optB88-vdW//rev-vdW-DF2 run on SiBr4* on Si-terminated HfSi(210) (cell axes b < c < a) (remark: the same calculation in rev-vdW-DF2 missed its lab check) finished: adsorption energy (negative if bound) = -1.00 eV, formation energy (against HBr(g), SiH4(g) and H2(g)) = -4.09 eV